Calculated properties

WC run on Ti4FeRh (P4/mmm, tetragonal), -1.5% axial strain along [110] at fixed cross-section finished: electronic density of states near the Fermi level (within about 0.2 eV) = 0.839 states/eV per atom